Calculated properties

With r2SCAN+rVV10, we obtain for a C atom (bonded to 2 O and C, and to O of the surface) of intact adsorbed CF3COOH on clean α-Al₂O₃(0001) slab (coverage 0.73 per nm²) (remark: at best metastable, as a reacted form is lower; a bond of the surface opens) a d_C-O of 1.35 Å, a d(C–C) of 1.56 Å, a bond length between adsorbate C and surface O of 1.53 Å and a Δz above the uppermost heavy atom of the adsorbate-free surface of 1.7 Å. Calculations on an O vacancy (charge +1; the missing O was bonded to 1 In, 1 Ga and 2 Zn; nearest metals Ga at 1.9 Å, Zn at 2.2 Å, Zn at 2.3 Å, In at 2.4 Å and Zn at 3.3 Å) in amorphous InGaZnO₄ with HSE06 hybrid DFT (remark: not checked against measurements; a learned potential made the glass; it may ionize in a larger cell) yield an energy of charge state q minus the mean energy of states q−1 and q+1 (q is never stable when positive) of 0.90 eV. With rev-vdW-DF2, we obtain for the reaction Ru(cod)(CO)3* + O* → Ru(cyclo[CCH2CH2CHCHCH2CH2CH])(CO)3* + OH* on Ru(0001) (cod: 1,5-cyclooctadiene) (remark: this method puts whole depositions too far uphill; a ligand is bound by another atom than usual) a reaction energy with each species adsorbed separately of 0.37 eV. With RPBE//rev-vdW-DF2, we obtain for the reaction Mo((CH3)3CN)2(CH3)Cl* + H* → Mo((CH3)3CN)2Cl* + CH4* on Mo(110) (remark: a ligand is bound by another atom than usual; further bonds break past the saddle) an E_act vs. separately adsorbed reactants of 0.94 eV. Calculations on a silicon–nitrogen divacancy (Vac_Si–Vac_N) in β-Si₃N₄ (P6₃/m, #176) (on the N site with 3 Si neighbours at a mean 1.74 Å, net spin 0 μB at charge -1 and 1 μB at charge -2, in a metastable form at charge -2) with HSE06 hybrid DFT (remark: one charge is never the lowest (negative U)) yield an offset ΔQ of the potential energy curve minima for charge states -1 and -2 of 4.17 amu^½ Å and a largest atomic displacement between the -1 and -2 charge states of 0.93 Å. With HSE06-D3(BJ)//r2SCAN+rVV10, we obtain for the reaction [C4H8O]H* + Hf(NMe2)4 → [C4H8O]Hf(NMe2)3* + HNMe2 (Hf(NMe2)4 = tetrakis(dimethylamido)hafnium) at a full inhibitor layer of butanal (bound by butanal + H* → C4H9O*; 3.0 per nm²), less one molecule per cell, on hydroxylated m-ZrO₂(1̄11) slab carrying 4.5 bridging OH per nm² (1.33 nm² cell) (remark: not checked against measurements; an unconfirmed saddle) a transition-state energy relative to the separated reactants of -0.91 eV and a ΔE‡ (from the adsorbed state) of 1.32 eV. Calculations on a C atom (in C3H6O; bonded to 3 H and C; C-C 1.51 Å) of reacted acetone (inserted into a surface Si-O bond) on amorphous SiO₂ with a surface OH density of 4.1 nm⁻² (coverage 0.69 per nm²) with HSE06 ΔSCF on r2SCAN+rVV10 geometries (remark: its lab check passed, but had no case like this; one small patch, and a learned potential made the glass; the surface is metastable, as it has a lower form; other products may be lower) yield a C 1s BE (vs. E_vac of the adsorbate-free surface, one-point calibration to experiment) of 290.46 eV. Calculations on tetrakis(dimethylamido)hafnium adsorbed on a full inhibitor layer of (dimethylamino)trimethylsilane (bound by SiMe3(NMe2) + H* → SiC3H9* + C2H7N; 2.5 per nm²), less one molecule per cell, on OH-terminated amorphous HfO₂ (6.7 OH nm⁻²) (1.19 nm² cell, gas at 10 Pa) with transition-state theory on rev-vdW-DF2//r2SCAN+rVV10 (remark: not checked against measurements; one patch of a glass that a learned potential made; with estimated vibrations) yield a log10(θ) at adsorption-desorption equilibrium for the intact molecule, 250 °C, reactions ignored of -7.4. Calculations on a Cl atom (in Cl3Hf; bonded to Hf; one of 3 alike) of the adsorbed product of the step Si-H* + HfCl4 → Si-HfCl3* + HCl on Si(111) surface with each outermost Si atom capped by one H atom (coverage 0.87 per nm²) with PBEsol ΔSCF on r2SCAN+rVV10 geometries (remark: its lab check passed, but had no case like this; the product may have lower forms) yield a Cl 2p3/2 BE (vs. E_vac of the adsorbate-free surface, one-point calibration to experiment) of 204.52 eV. Calculations on off-center O on Si's site in TiSi2 (Cmcm) (the 4c Si site whose nearest neighbor is Si at 2.38 Å) with r2SCAN meta-GGA (remark: not checked against measurements) yield an E_f − E_f,min for O sites, Ti-rich limit bounded by zero native defect formation energy of 0.00 eV, an E_f − E_f,min for O sites, Si-rich limit bounded by zero native defect formation energy of 1.17 eV and a formation energy above that of the most favorable O site, for chemical potentials at the middle of their allowed range of 0.00 eV. With HSE06 (relaxed in HSE06), we obtain for the F_O defect in a-In-Ga-Zn-O with a cation ratio of In:Ga:Zn = 2:1:2 (at an O site originally bonded to Zn at 1.97 Å, In at 2.04 Å, In at 2.09 Å) (remark: a learned potential made the glass; not checked against measurements; one site in one model) an energy of reaction of ½F₂ with the oxygen vacancy of charge 0 to give a filled site of charge +1 (Fermi level at the bottom of the conduction band, negative if energetically favourable) of -4.72 eV and an energy of reaction of ½F₂ with the oxygen vacancy of charge +2 to give a filled site of charge +1 (Fermi level at the bottom of the conduction band, negative if energetically favourable) of -5.09 eV. With rev-vdW-DF2, we obtain for the reaction TiCpCl* → TiCl* + (Cp)* on Si-terminated TiSi(210) (axes b < c < a) (remark: DFT didn't follow the whole path) a TS Ti···C distance (bond cleavage) of 2.32 Å, a modulus of the imaginary harmonic frequency of the transition structure on a rigid slab of 62 cm-1, a q_Bader(ads) at the TS of -0.10 e and a zero-point energy contribution to the forward activation barrier of -0.06 eV. Calculations on the reaction Ti(CH3)2(Cp)* → Ti(CH3)2* + (Cp)* on Al-terminated Al3Ti(110) with harmonic transition-state theory on rev-vdW-DF2 (remark: this method missed its lab check on barriers; only an estimate, as no saddle converged) yield a log10 kf(200 °C) in s⁻¹ of 0.9, a log10 kf(300 °C) in s⁻¹ of 3.0, a log10 kf(400 °C) in s⁻¹ of 4.5 and a lg(k_rev/s⁻¹) at 300 °C, site-normalised, unit coverages of 6.1. With LC-ωPBE-D3(BJ)/SMD//B3LYP-D4, we obtain for the aqueous cleavage of the Zr-O bond of Zr(OH)3-OZr(OH)3 (a cluster model of ZrO2) by Cl⁻ (3 further explicit waters, etchant at 1 mol/L, a path on which the metal first binds the new group) (remark: this method missed its lab check; includes the metal's uptake of water; the metal may hold too few waters; forms with a further bridge, which can be much lower, were left out) a ΔG of the reactant complex vs. separated reactants (25 °C) of -60.5 kJ/mol, an activation free energy from the separated reactants to the first transition state (Zr–Cl bond formation) at 25 °C of -39.0 kJ/mol, a ΔG(separated reactants → intermediate) at 25 °C, with the bond still intact and a new ligand other than water on the metal of -73.6 kJ/mol, a ΔG‡(TS2) with respect to the separated reactants for Zr–O bond scission at 25 °C of -20.4 kJ/mol and a product-complex free energy at 25 °C, referenced to the free reactants of -27.9 kJ/mol. Calculations on the reaction MoCl5 → MoCl5* (between the inhibitors) at a full inhibitor layer of hexanethiol (bound by HexSH → C6H13S* + ½ H2; 6.1 per nm²), less one molecule per cell, on bare W(110) slab (1.48 nm² cell, gas at 10 Pa) with transition-state theory on rev-vdW-DF2//r2SCAN+rVV10 (remark: not checked against measurements; each molecule is taken to wait as the bound ion; from a constrained structure, not a true saddle; the inhibitors move aside, over an unknown barrier; the reference layer relaxed to a lower form; the top may be a constrained point on the way into the layer; with estimated vibrations) yield a log10 of the backward rate constant (s⁻¹) at 400 °C of -12.2 and a log10 of the fraction of impinging molecules that react at 400 °C of -5.9. With r2SCAN meta-GGA, we obtain for wurtzite Al0.75Sc0.25N with Hf on 6.25% of the cation sites and compensating vacancies on 2.08% of the cation sites ((0001) film at -3% biaxial strain, one quasi-random Al32Sc12Hf3N48 cell, single domain) (remark: not checked against measurements) a second-order elastic constant C11 of 329 GPa, a second-order elastic constant C12 of 175 GPa, a second-order elastic constant C13 of 132 GPa, a second-order elastic constant C33 of 272 GPa and a second-order elastic constant C44 of 85 GPa. With PBEsol on HSE06 geometries, we obtain for Ti on Ga's site in wurtzite GaN (P63mc) (charge 0, spin 1/2, about Cs symmetry, nucleus: Ga with 4 N at 1.93 to 1.95 Å, 3.23 Å from the atom with the most spin, mean of 2 alike) a ⁶⁹Ga nuclear quadrupole coupling eQV_zz/h of 2.11 MHz and an atomic spin population (Voronoi partitioning) of 0.008 electrons. Calculations on the monocation [Pt(NH₃)₂(OH)(H₂O)]⁺ in water solution (square planar, singlet) with B3LYP-D4/C-PCM with no outer waters yield a bond distance d(O–H) for the H with the most positive atomic charge of 0.974 Å, a zero-point energy of 307.6 kJ/mol and a coordination number of Pt of 4. With HSE06 hybrid DFT, we obtain for a V_O–NH complex near the a-SiO₂/a-InGaZnO₄ interface (model 2) (1.3 Å into the amorphous InGaZnO4 from interface 2) (remark: one site in one model; a metastable level; the glass itself may hold the carrier; includes a wider rearrangement of the stack; its depth differs with its charge; this method missed its lab check) a Fermi level above the amorphous InGaZnO₄ VBM at which charge states +2 and +1 have equal formation energy of 1.94 eV. Calculations on the reaction Si-O + H2 → Si-H + H-O of one molecule with one Si-O bond in amorphous SiO₂ containing one OH for every six silicon atoms (simulated as Si₃₆O₇₅H₆) (at one 1.61 Å bond picked as typical, with the attacked Si bonded to 4 O, and the leaving O to 2 Si at an angle of 157° to the bond) with PBE0-D3(BJ) on r2SCAN+rVV10 geometries (remark: barely checked against measurements; the glass is a bond-switching model; probably about 0.2 eV too low, to judge by coupled cluster on molecules) yield a transition state energy ETS (referenced to the free gas and pristine glass) of 2.58 eV and a barrier height from the molecule's lowest-energy configuration adjacent to the bond of 2.24 eV. Calculations on the reaction Si-F + H2O → Si-OH + HF of one molecule with one Si-F bond in amorphous silicon oxyfluoride (SiOF) whose F atomic fraction is 7% (represented by Si₃₆F₈O₆₈) (at one 1.58 Å bond picked as typical, with the attacked Si bonded to F at 1.58, O at 1.60, O at 1.60 and O at 1.63 Å, and the leaving F to 1 Si) with rev-vdW-DF2 on r2SCAN+rVV10 geometries (remark: the same calculation in r2SCAN+rVV10 missed its lab check on reaction energies; the glass is a bond-switching model) yield an energy of reaction (referenced to the free gas and pristine glass, with the byproduct desorbed to the gas phase, negative when favorable) of 0.29 eV. Calculations on the third transition state in the aqueous cleavage of the Hf-O bond of Hf(OH)3-OAl(OH)2(H2O) (a cluster model of doped or mixed HfO2) by H3PO4 (3 further explicit waters, etchant at 1 mol/L, a path on which the metal first binds the new group; at this point: Hf-O breaks) with B3LYP-D4/C-PCM yield a d(Hf–O) for the bond to the leaving group of 3.232 Å and a modulus of the imaginary frequency ωi of 135 cm-1. With r2SCAN+rVV10//rev-vdW-DF2, we obtain for an adlayer of atomic Mo on Si-terminated tetragonal MoSi2(112) (1.24 nm² cell) (remark: not checked against measurements) a mean energy of formation per adsorbate from Mo(s) at 0.8 per nm² of 0.64 eV, a mean energy of formation per adsorbate from Mo(s) at 3.2 per nm² of 0.53 eV, a mean energy of formation per adsorbate from Mo(s) at 4.8 per nm² of 0.51 eV, a mean energy of formation per adsorbate from Mo(s) at 6.5 per nm² of 0.57 eV, a mean energy of formation per adsorbate from Mo(s) at 17.7 per nm² of 0.62 eV and a mean energy of formation per adsorbate from Mo(s) at 19.4 per nm² of 0.63 eV. With rev-vdW-DF2, we obtain for P on Se's site in free-standing monolayer MoSSe (Janus 2H) a stable defect charge q (EF = midgap) of -1 e.